{"formula": "Ge-doped SnO2 (P42/mnm, 2.08% of Sn sites substituted, 5.7×10²⁰ cm⁻³)", "case": "periodic array of neutral dopants, at the undoped r2SCAN lattice, no spin-orbit coupling", "xc": "TASK on r²SCAN geometries", "remark": "not checked against measurements", "number of free carriers per dopant in the host's bands": 0.00}